Calculated properties

crystal & symmetry & system & method & result & experiment \\
\hline
ScHfAg & Pnma & (001) surface, 12.1 Å film & GGA-PBEsol & E_vac − EF 3.81 eV & - \\
chalcopyrite cadmium tin arsenide & - & Cu_Cd center, 1 in 8 & HSE & computed widest band gap in the vicinity of the Fermi level 0.220 eV; computed energy separation between the highest filled and lowest empty states 0.000 eV & undoped CdSnAs2 (chalcopyrite, I-42d): band gap = 0.26 eV (298 K) \\